{"compound": "CoFe", "space_group": "Cmmm, #65", "method": "DFT (PBEsol)", "longest Co–X distance (X = first-shell neighbor) [angstrom]": 2.439}
{"compound": "Cl4CoLi2", "space_group": "Cmmm, #65", "system": "+0.5% strain applied along the [010] axis", "method": "DFT (PBEsol)", "longest Co–X distance (X = first-shell neighbor) [angstrom]": 2.408, "average lateral strain [%]": -0.112}